LDA run on Mn2As (space group #216), (1 1 0) face, 9.7 Å thick layer (remark: doubtful) finished: density of states within about 0.2 eV of the Fermi level = 0.829 states/eV per atom, spin polarisation near the Fermi level = 47.66 %, largest spin moment on one atom = 2.566 μB
r2SCAN run on MnAu4Ag (space group #123), (1 0 1) face, 12.5 Å thick layer (remark: not the ground state) finished: density of states within about 0.2 eV of the Fermi level = 0.312 states/eV per atom, largest spin moment on one atom = 4.377 μB
OFR2 run on ScPd6Ga2 (space group #12), (0 1 0) face, 6.7 Å thick layer finished: density of states within about 0.2 eV of the Fermi level = 0.433 states/eV per atom
HSE06 run on RuRh4Al5 (space group #123), (1 0 1) face, 11.7 Å thick layer finished: density of states within about 0.2 eV of the Fermi level = 0.225 states/eV per atom
PBEsol run on IrIn2, (110) film, about 9 Å thick, with Sn for the outermost In (remark: doubtful) finished: density of states within about 0.2 eV of the Fermi level = 0.562 states/eV per atom
PBEsol run on Ti2TaAl3 (space group #65), (0 1 0) face, 11.9 Å thick layer finished: density of states within about 0.2 eV of the Fermi level = 0.746 states/eV per atom
HSEsol run on MgScCu2 (space group Fm-3m), (110) surface, 8.9 Å film finished: density of states within about 0.2 eV of the Fermi level = 0.572 states/eV per atom
r²SCAN+SOC run on TaMo6 (space group #139), (1 0 0) face, 6.3 Å thick layer (remark: doubtful: the cells may differ in a second way, such as a distortion that only some of them made, so their differences needn't come from the stated change) finished: density of states within about 0.2 eV of the Fermi level = 0.940 states/eV per atom
HSE12 run on IrCo (space group #166) (remark: doubtful: the cells may be in different spin or electronic states, so their differences needn't come from the stated change) finished: density of states within about 0.2 eV of the Fermi level = 0.404 states/eV per atom, spin polarisation near the Fermi level = -25.36 %, largest spin moment on one atom = 2.398 μB
PBEsol run on LaPtGa2, (001) film, about 9 Å thick (on the ordered crystal's own axes), with Al for the outermost Ga finished: density of states within about 0.2 eV of the Fermi level = 0.965 states/eV per atom
r²SCAN+rVV10 run on MnRuIrGe (space group F-43m), (110) surface, 4.2 Å film (remark: doubtful) finished: density of states within about 0.2 eV of the Fermi level = 0.853 states/eV per atom, spin polarisation near the Fermi level = 46.23 %, largest spin moment on one atom = 4.079 μB
r2SCAN run on Hf2Co4Ga3 (space group #12) finished: density of states within about 0.2 eV of the Fermi level = 0.372 states/eV per atom, spin polarisation near the Fermi level = 43.41 %, largest spin moment on one atom = 1.024 μB
r²SCAN+SOC run on Zr3TiN4 (space group #139), (1 0 0) face, 6.7 Å thick layer (remark: doubtful) finished: density of states within about 0.2 eV of the Fermi level = 0.391 states/eV per atom
r²SCAN+SOC run on InBiS2 (space group #11) finished: density of states within about 0.2 eV of the Fermi level = 0.172 states/eV per atom
r²SCAN+SOC run on LaZr2Ga2 (space group #139), (1 0 0) face, 4.3 Å thick layer finished: density of states within about 0.2 eV of the Fermi level = 1.615 states/eV per atom
PBEsol+SOC run on Co3Cu (space group #123) finished: density of states within about 0.2 eV of the Fermi level = 1.127 states/eV per atom, largest spin moment on one atom = 1.603 μB, largest orbital moment on one atom, in size = 0.083 μB
rVV10 run on Nb3VTe8 (space group #166), ultrathin sheet, 3 layers thick (remark: not the ground state) finished: density of states within about 0.2 eV of the Fermi level = 0.556 states/eV per atom, spin polarisation near the Fermi level = 11.31 %, largest spin moment on one atom = 1.721 μB
PBEsol run on PtAg5, thin (10-10)-oriented layer, ~13 Å thick ({11-20} of the parent hexagonal lattice), outermost Ag replaced by Cu finished: density of states within about 0.2 eV of the Fermi level = 0.320 states/eV per atom
r²SCAN+SOC run on Ca8Mg2Rh (space group #12), (0 0 1) face, 13.4 Å thick layer finished: density of states within about 0.2 eV of the Fermi level = 0.898 states/eV per atom
PBEsol run on Ti2TaCo3 (space group #123) finished: density of states within about 0.2 eV of the Fermi level = 0.942 states/eV per atom, shear modulus (Hill average) = 63.52 GPa, Young's modulus (Hill average) = 173.5 GPa, elastic constant C11 = 281.5 GPa, elastic constant C12 = 198.6 GPa, elastic constant C13 = 162.5 GPa
PBEsol run on CoPt (space group I41/amd), (001) surface, 9.4 Å film finished: density of states within about 0.2 eV of the Fermi level = 1.316 states/eV per atom, spin polarisation near the Fermi level = -73.05 %, largest spin moment on one atom = 2.042 μB
r2SCAN run on PtCu3 (space group #166), (11-20) face, 5.3 Å thick layer (remark: doubtful: the k-mesh, or the interpolation on it, may be too coarse) finished: density of states within about 0.2 eV of the Fermi level = 0.339 states/eV per atom
HSE06 run on Sr3Bi2O (space group Cmcm), (110) surface, 7.5 Å film (remark: doubtful) finished: density of states within about 0.2 eV of the Fermi level = 0.203 states/eV per atom
PBEsol run on Nb4CrSi3 (space group #140), (1 0 1) face, 10.9 Å thick layer finished: density of states within about 0.2 eV of the Fermi level = 0.696 states/eV per atom
r²SCAN+SOC run on Ba3Sr2Ca (space group #65), (1 0 0) face, 16.6 Å thick layer (remark: doubtful) finished: density of states within about 0.2 eV of the Fermi level = 1.340 states/eV per atom
PBEsol run on Ag2InSe2S (space group #9), (0 1 0) face, 6.2 Å thick layer finished: density of states within about 0.2 eV of the Fermi level = 0.752 states/eV per atom
PBEsol run on PtAg, thin (10-11)-oriented layer, ~9 Å thick ({20-21} of the parent hexagonal lattice), outermost Ag replaced by Zn finished: density of states within about 0.2 eV of the Fermi level = 0.769 states/eV per atom
optPBE-vdW run on Sc3As2S (space group #164), (10-10) face, 6.5 Å thick layer finished: density of states within about 0.2 eV of the Fermi level = 0.994 states/eV per atom
HISS run on NiCuAl3 (space group #160), (11-20) face, 5.5 Å thick layer (remark: doubtful) finished: density of states within about 0.2 eV of the Fermi level = 0.287 states/eV per atom
HSE12s run on Au4Si (space group #20) finished: density of states within about 0.2 eV of the Fermi level = 0.086 states/eV per atom
BEEF-vdW run on FeCoNi3 (space group #63), (0 0 1) face, 6.9 Å thick layer finished: density of states within about 0.2 eV of the Fermi level = 1.049 states/eV per atom, spin polarisation near the Fermi level = -68.08 %, largest spin moment on one atom = 2.985 μB
HSE06 run on La6Co2N (space group C2/m) finished: density of states within about 0.2 eV of the Fermi level = 0.723 states/eV per atom